First-principles data

Formula & System & Method & Remark & Result \\
\hline
BPSG with an atomic ratio B:P:Si = 3:2:14 (modeled as Si$_{28}$B$_6$P$_4$O$_{75}$) & one H2O molecule, at one cell's lowest site, centred 1.99 Å from the nearest atom of the undisturbed glass, closest contact H to O 1.54 Å & r2SCAN on r2SCAN+rVV10 geometries & not checked against measurements; the glass is a bond-switching model & E(host + dissolved gas) − E(host) − E(free gas) -0.84 eV \\
gas-phase dissociative electron attachment e⁻ + Zr(vinyl)Cl3 → ZrCl3 + C2H3⁻ & - & ωB97M-V//ωB97X-D3(BJ) & not checked against measurements & thermodynamic threshold energy at 0 K 2.69 eV \\
MoOCl$_4$ on amorphous SiO$_2$ bearing 2.1 nm⁻² –OSi(CH3)3 and 2.1 nm⁻² OH & coverage 0.69 per nm², intact & r2SCAN+rVV10 & one small patch, and a learned potential made the glass; the surface is metastable, as it has a lower form & net Bader charge of the adsorbate -0.02 e; vacuum level shift upon adsorption 0.08 eV \\
thermal ALD of TiSi on Si-terminated TiSi(210) (axes b < c < a) from TiBr4, then SiHCl3, then H2 & doses: 10 Pa for 2 s then 100 Pa for 10 s then 100 Pa for 10 s, with 5 s purges & a mean-field microkinetic model on RPBE//rev-vdW-DF2 (worse than guessing on published processes) & this model missed its lab check; no growth of TiSi; that may be false, as this functional puts deposition too far uphill & net per-cycle Si growth at 100 °C 0.00 atoms/nm²; net per-cycle Ti growth at 100 °C 0.00 atoms/nm²; net per-cycle Si growth at 200 °C 0.00 atoms/nm²; net per-cycle Ti growth at 200 °C 0.00 atoms/nm²; net per-cycle Si growth at 300 °C -0.061 atoms/nm²; net per-cycle Ti growth at 300 °C -0.060 atoms/nm² \\
monolayer Ga$_2$Se$_3$ in the α-In$_2$Se$_3$ structure & at +4% biaxial strain, uniform polarization reversal at fixed lattice & r2SCAN+rVV10 & not checked against measurements; rough & barrier out of a deeper well on the path 56 meV per 5-atom cell \\
gas-phase dissociation AlMe2(acac) → AlMe(acac) + CH3 & acac: acetylacetonato & PBE0-D3(BJ)//ωB97X-D3(BJ) & not checked against measurements & 0 K bond dissociation energy 3.61 eV \\
loss of one F atom from adsorbed CH$_3$F to the surface, forming CH$_3$* and F*, on Si-terminated NbSi$_2$(10$\bar{1}$2) & - & optB88-vdW//rev-vdW-DF2 & the same calculation in rev-vdW-DF2 missed its lab check; a structure isn't fully relaxed & forward activation barrier from the adsorbed reactant 0.73 eV; transition-state energy relative to the gas-phase reactant 0.47 eV \\
amorphous 3:1:1 indium-gallium-zinc oxide & O atom (bonded to 3 In and 1 Zn at 1.96 to 2.32 Å), defect-free, quenched sample 3 & LAK on r2SCAN geometries & such values missed their lab check; a learned potential made the glass & C_Q (e²qQ/h) of ¹⁷O -1.94 MHz \\